DFT results

Rh2GaP in P21/c by DFT (r2SCAN) -> mean ε2 over 800–2500 nm (interband only, no Drude term) 22
Ca5Rh2Sn in I4/mcm by DFT (r2SCAN) -> mean ε2 over 800–2500 nm (interband only, no Drude term) 23